Sc₂HfAs₃ (I4/mmm) by HSE06 (remark: doubtful: it includes the strain energy of another functional's geometry) => formation energy -1.47 eV atom⁻¹
Ta2AlC MAX phase (P63/mmc) by r2SCAN => formation energy -0.62 eV atom⁻¹
IrCu₄Ag₄ (I4/mmm) by r2SCAN => formation energy 0.23 eV atom⁻¹
OsIn₃ (P4₂/mnm) by SevenNet-0 (machine-learned potential) => formation energy 0.00 eV atom⁻¹
Bi₂S₂ICl (P3m1) by PET-MAD-S 1.6+D3(BJ) (machine-learned potential) => formation energy -0.73 eV atom⁻¹
Hf₂RuPdBi₂ (I-42d) by r2SCAN => formation energy -0.51 eV atom⁻¹
In4Al3N7 (R3m) by r2SCAN => formation energy -0.42 eV atom⁻¹
Rb₂GeSb₂ (Ibam) by LDA => formation energy -0.31 eV atom⁻¹
Mn₂Zr₂CSi₂ (I4/mmm) by LDA => formation energy -0.73 eV atom⁻¹
Rb₂KCu₃P₂ (R-3m) by r²SCAN+D3(BJ) (remark: doubtful: it includes the strain energy of another functional's geometry) => formation energy -0.35 eV atom⁻¹
La₃RhS₂ (I4/mmm) by PBEsol => formation energy -1.64 eV atom⁻¹
VPt₃S₃Se₅ (P3m1) by MS0 (remark: doubtful: it includes the strain energy of another functional's geometry) => formation energy -0.42 eV atom⁻¹